DFT results

## intermetallic LaSn2Pb [P4/mmm, No. 123]
PBE results
bulk modulus: 52 GPa

## Re2CrMoO12 (rhenium chromium molybdenum oxide) [I4/mmm, No. 139]
PBEsol results
bulk modulus: 231 GPa